DFT results

When an O atom (bonded to 3 In and 1 Zn; 3.06 Å from the defect) at an O vacancy holding two H (charge 0; as two H on metals; the missing O was bonded to 2 In and 1 Ga; nearest metals In at 1.8 Å, Ga at 2.0 Å, In at 2.9 Å, Zn at 3.1 Å and In at 3.3 Å) in a-In–Ga–Zn–O with cation ratio In:Ga:Zn = 3:1:1 is calculated with r²SCAN (remark: such values missed their lab check; a learned potential made the glass; includes a lasting rearrangement of the glass), the ¹⁷O C_Q is 2.45 MHz and the asymmetry η_Q of the quadrupole coupling tensor is 0.34.
When an O atom (bonded to 2 Ga and 1 Zn; 3.15 Å from the defect) at an O vacancy holding one H (charge +1; as H on metal; the missing O was bonded to 3 Ga; nearest metals Ga at 1.8 Å, Ga at 2.0 Å, Ga at 2.5 Å, Ga at 3.4 Å and In at 3.6 Å) in a-In–Ga–Zn–O with cation ratio In:Ga:Zn = 1:4:1 is calculated with LAK on r2SCAN geometries (remark: such values missed their lab check; a learned potential made the glass), the ¹⁷O C_Q is -4.83 MHz.
We ran r2SCAN with semicore states on an O atom (bonded to 1 In and 3 Zn at 1.99 to 2.12 Å) in non-crystalline In-Zn oxide of metal composition In:Zn = 1:5 (melt-quench model no. 3, without defects) (remark: such values missed their lab check; a learned potential made the glass) and found that its ¹⁷O C_Q is 2.26 MHz.
When an O atom (bonded to 3 In and 1 Ga at 1.89 to 2.28 Å) in non-crystalline In-Ga oxide of metal composition In:Ga = 2:1 (melt-quench model no. 8, without defects) is calculated with LAK on r2SCAN geometries (remark: such values missed their lab check; a learned potential made the glass), the ¹⁷O C_Q is 2.81 MHz.
When an O atom (bonded to 2 Ga; 3.26 Å from the defect) at an O vacancy (charge +2; the missing O was bonded to 2 In and 1 Ga; nearest metals In at 2.2 Å, Ga at 2.8 Å, In at 3.0 Å, Zn at 3.2 Å and Ga at 3.3 Å) in a-In–Ga–Zn–O with cation ratio In:Ga:Zn = 1:3:2 is calculated with HSE06 on r2SCAN geometries (remark: such values missed their lab check; a learned potential made the glass), the ¹⁷O C_Q is -5.40 MHz.
When an O atom (bonded to 4 Zn; 3.72 Å from the defect) at an O vacancy (charge 0; the missing O was bonded to 1 Ga and 2 Zn; nearest metals Ga at 1.5 Å, Zn at 1.5 Å, Zn at 2.2 Å, Zn at 3.2 Å and Zn at 3.6 Å) in non-crystalline Ga-Zn oxide of metal composition Ga:Zn = 1:5 is calculated with LAK on r2SCAN geometries (remark: such values missed their lab check; a learned potential made the glass), the ¹⁷O C_Q is 1.73 MHz.
When an O atom (bonded to 1 In and 2 Ga at 1.83 to 2.21 Å) in non-crystalline In-Ga oxide of metal composition In:Ga = 1:1 (melt-quench model no. 6, without defects) is calculated with LAK on r2SCAN geometries (remark: such values missed their lab check; a learned potential made the glass), the ¹⁷O C_Q is 6.34 MHz.
When an O atom (bonded to 3 Ga; 3.55 Å from the defect) at interstitial H (charge -1; as H on metal; nearest metals Ga at 1.6 Å, Ga at 2.3 Å, Ga at 2.6 Å, Ga at 3.0 Å and Ga at 3.2 Å) in non-crystalline Ga-Zn oxide of metal composition Ga:Zn = 5:1 is calculated with HSE06 on r2SCAN geometries (remark: such values missed their lab check; a learned potential made the glass; usually not the lowest form at this charge), the ¹⁷O C_Q is 5.03 MHz.
When an O atom (bonded to 2 In, 1 Ga and 1 Zn; 3.48 Å from the defect) at an O vacancy with one H 4.4 Å away (charge +1; as H on metal; the missing O was bonded to 2 Ga and 1 Zn; the metals nearest to the vacant site are Ga at 1.8 Å, Ga at 2.0 Å, Zn at 2.7 Å, Zn at 2.9 Å and Zn at 3.2 Å) in amorphous InGaZnO4 quenched at 3 K/ps is calculated with HSE06 on r2SCAN geometries (remark: such values missed their lab check; a learned potential made the glass; the sign means little, as η is near 1), the ¹⁷O C_Q is 2.27 MHz.
We ran LAK on r2SCAN geometries on an O atom (bonded to 1 Ga and 3 Zn; 3.46 Å from the defect) at an O vacancy (charge 0; the missing O was bonded to 2 Ga and 2 Zn; nearest metals Ga at 1.3 Å, Zn at 1.8 Å, Zn at 2.0 Å, Ga at 2.4 Å and Ga at 3.2 Å) in a-In–Ga–Zn–O with cation ratio In:Ga:Zn = 1:2:1 (remark: such values missed their lab check; a learned potential made the glass; includes a lasting rearrangement of the glass) and found that its ¹⁷O C_Q is 2.39 MHz.
We ran LAK on r2SCAN geometries on an O atom (bonded to 1 In and 2 Ga; 3.17 Å from the defect) at an O vacancy (charge +2; the missing O was bonded to 1 In and 2 Ga; nearest metals Ga at 1.9 Å, Ga at 2.3 Å, In at 2.5 Å, In at 3.0 Å and Ga at 3.2 Å) in a-In–Ga–Zn–O with cation ratio In:Ga:Zn = 2:3:1 (remark: such values missed their lab check; a learned potential made the glass) and found that its ¹⁷O C_Q is 4.43 MHz.
When an O atom (bonded to 2 In and 1 Zn; 3.02 Å from the defect) at interstitial H (charge +1; as a hydroxyl; nearest metals Zn at 2.3 Å, Zn at 2.4 Å, Zn at 2.6 Å, In at 2.8 Å and Zn at 3.0 Å) in a-In–Ga–Zn–O with cation ratio In:Ga:Zn = 5:1:3 is calculated with LAK on r2SCAN geometries (remark: such values missed their lab check; a learned potential made the glass), the ¹⁷O C_Q is 4.05 MHz.
We ran r²SCAN on an O atom (bonded to 2 Ga and 1 Zn; 3.50 Å from the defect) at an O vacancy with one H 2.2 Å away (charge -1; as H on metal; the missing O was bonded to 1 Ga and 3 Zn; the metals nearest to the vacant site are Zn at 1.5 Å, Zn at 1.9 Å, Zn at 2.1 Å, Ga at 2.3 Å and Ga at 3.4 Å) in non-crystalline Ga-Zn oxide of metal composition Ga:Zn = 1:1 (remark: such values missed their lab check; a learned potential made the glass; the structure isn't a minimum in HSE06; metals trap two of the electrons) and found that its ¹⁷O C_Q is 5.85 MHz and its asymmetry η_Q of the quadrupole coupling tensor is 0.68.
When an O atom (bonded to 4 Ga; 2.98 Å from the defect) at interstitial H (charge -1; as H on metal; nearest metals Ga at 1.5 Å, Ga at 2.6 Å, Ga at 2.6 Å, Ga at 2.7 Å and Ga at 3.4 Å) in amorphous Ga2O3 (a-Ga2O3) is calculated with LAK on r2SCAN geometries (remark: such values missed their lab check; a learned potential made the glass; usually not the lowest form at this charge), the ¹⁷O C_Q is -2.28 MHz.
When an O atom (bonded to 1 Ga and 2 Zn; 3.32 Å from the defect) at an O vacancy (charge +2; the missing O was bonded to 3 Ga; nearest metals Ga at 2.1 Å, Ga at 2.1 Å, Ga at 2.6 Å, Ga at 2.8 Å and Zn at 2.9 Å) in amorphous Ga-Zn oxide (Ga:Zn = 2:1) is calculated with LAK on r2SCAN geometries (remark: such values missed their lab check; a learned potential made the glass), the ¹⁷O C_Q is 3.12 MHz.
We ran r2SCAN with semicore states on an O atom (bonded to 3 In and 1 Ga at 1.90 to 2.29 Å) in a-In–Ga–Zn–O with cation ratio In:Ga:Zn = 10:1:1 (melt-quench model no. 5, without defects) (remark: such values missed their lab check; a learned potential made the glass) and found that its ¹⁷O C_Q is -1.62 MHz.
When an O atom (bonded to 3 In and 1 Zn; 3.88 Å from the defect) at an O vacancy (charge +2; the missing O was bonded to 1 In and 3 Zn; nearest metals Zn at 2.2 Å, Zn at 2.2 Å, In at 2.6 Å, Zn at 2.6 Å and Zn at 3.5 Å) in non-crystalline In-Zn oxide of metal composition In:Zn = 1:3 is calculated with HSE06 on r2SCAN geometries (remark: such values missed their lab check; a learned potential made the glass), the ¹⁷O C_Q is 1.78 MHz.
When an O atom (bonded to 3 In and 1 Ga; 2.66 Å from the defect) at an O vacancy with one H 2.3 Å away (charge -1; as H on metal; the missing O was bonded to 2 In and 2 Ga; the metals nearest to the vacant site are In at 1.8 Å, Ga at 2.2 Å, In at 2.4 Å, Ga at 2.4 Å and In at 2.8 Å) in amorphous In-Ga-Zn oxide (In:Ga:Zn = 3:2:1) is calculated with HSE06 on r2SCAN geometries (remark: such values missed their lab check; a learned potential made the glass; metals trap two of the electrons, and in HSE06 such forms are almost never as stable as charge +1), the ¹⁷O C_Q is -1.50 MHz.
When an O atom (bonded to 1 In, 1 Ga and 2 Zn; 3.01 Å from the defect) at interstitial H (charge +1; as a hydroxyl; nearest metals In at 2.4 Å, Zn at 2.4 Å, Zn at 2.5 Å, Zn at 2.6 Å and Zn at 2.7 Å) in a-In–Ga–Zn–O with cation ratio In:Ga:Zn = 2:1:3 is calculated with HSE06 on r2SCAN geometries (remark: such values missed their lab check; a learned potential made the glass), the ¹⁷O C_Q is 2.46 MHz.
When an O atom (bonded to 3 In and 1 Zn; 2.97 Å from the defect) at an O vacancy with one H 4.3 Å away (charge -1; as H on metal; the missing O was bonded to 2 In and 2 Zn; the metals nearest to the vacant site are In at 1.7 Å, Zn at 1.9 Å, Zn at 2.0 Å, Zn at 2.6 Å and Zn at 3.3 Å) in amorphous In-Ga-Zn oxide (In:Ga:Zn = 1:1:2) is calculated with LAK on r2SCAN geometries (remark: such values missed their lab check; a learned potential made the glass; it may ionize in a larger cell; metals trap two of the electrons, and in HSE06 such forms are almost never as stable as charge +1; includes a lasting rearrangement of the glass), the ¹⁷O C_Q is -1.95 MHz.
When an O atom (bonded to 3 Ga; 2.93 Å from the defect) at an O vacancy (charge +2; the missing O was bonded to 3 Ga; nearest metals Ga at 2.2 Å, Ga at 2.3 Å, Ga at 2.3 Å, Ga at 3.4 Å and In at 3.4 Å) in non-crystalline In-Ga oxide of metal composition In:Ga = 1:5 is calculated with HSE06 on r2SCAN geometries (remark: such values missed their lab check; a learned potential made the glass), the ¹⁷O C_Q is 3.72 MHz.
When an O atom (bonded to 3 In and 1 Ga at 2.02 to 2.16 Å) in non-crystalline In-Ga oxide of metal composition In:Ga = 3:1 (melt-quench model no. 8, without defects) is calculated with LAK on r2SCAN geometries (remark: such values missed their lab check; a learned potential made the glass), the ¹⁷O C_Q is -0.96 MHz.
When an O atom (bonded to 3 In; 2.73 Å from the defect) at an O vacancy (charge 0; the missing O was bonded to 4 In; nearest metals In at 1.8 Å, In at 2.0 Å, In at 2.4 Å, In at 2.7 Å and In at 3.6 Å) in a-In–Ga–Zn–O with cation ratio In:Ga:Zn = 4:1:1 is calculated with r²SCAN (remark: such values missed their lab check; a learned potential made the glass; it may ionize in a larger cell), the ¹⁷O C_Q is 4.97 MHz and the asymmetry η_Q of the quadrupole coupling tensor is 0.18.
When an O atom (bonded to 2 In and 2 Zn; to 1 In and 2 Zn without the defect; 3.86 Å from the defect) at an O vacancy holding two H (charge +2; as one H on metal and a hydroxyl; the missing O was bonded to 3 In; nearest metals In at 1.9 Å, In at 2.3 Å, In at 2.7 Å, Zn at 3.3 Å and Zn at 3.4 Å) in non-crystalline In-Zn oxide of metal composition In:Zn = 1:1 is calculated with LAK on r2SCAN geometries (remark: such values missed their lab check; a learned potential made the glass; includes a lasting rearrangement of the glass; the sign means little, as η is near 1), the ¹⁷O C_Q is 2.35 MHz.